We ran PBEsol ΔSCF on r²SCAN+rVV10 geometries on a surface Ir atom (bonded to 9 Ir, and to Zn of the adsorbate; level with the adsorbate-free surface's top heavy atom; one of 3 alike) beside reacted ZnEt2 (split into C2H5Zn (on Ir) and C2H5 (on Ir)) on bare Ir(111) (coverage 0.98 per nm²) (remark: its lab check passed, but had no case like this; other products may be lower) and found that its binding energy E_b of the iridium 4f7/2 level with respect to the Fermi energy after calibration to one experimental line is 60.34 eV and its binding energy offset of the iridium 4f7/2 photoemission peak from the substrate's own peak is -0.46 eV.